formula  space group  system  theory  calculated band gap E_g [eV]
As1 Cs1 Zn1  P-6m2  -  PBEsol+D3  0.2
(010) Au1 Se5 Y6 surface  C2/m  12.1 Å slab  hybrid DFT (HSE06)  0.0
(100) Ba2 P1 Sb1 Sn1 surface  P2_1/m  14.7 Å slab  N12-SX  0.6
Ge2 Mg2 S2 Se1 Te1  Cm  -  DFT (LDA)  0.7
Rh1 Ru4  P-3m1  -  HISS  0.0
Zr3FeAl3Si2  P-62m  -  hybrid DFT (HSE06)  0.0
(110) Mo3 V1 surface  Fm-3m  8.7 Å slab  r2SCAN+SOC  0.0
S1 Sc6 Sn2  P-3m1  -  DFT (r2SCAN)  0.0
In2Ga2AlAs5  I-4m2  -  r2SCAN+SOC  0.6
Ag1 Au1 Ca1 Sr1  -  thin film exposing the (110) face, with a thickness of about 8 Å  DFT (r2SCAN)  0.0
Al1 Co1 Cu1 Ta1  P4mm  -  hybrid DFT (HSE06)  0.0
(010) Cr4 Ni1 surface  Fmmm  3.9 Å slab  DFT (PBEsol)  0.0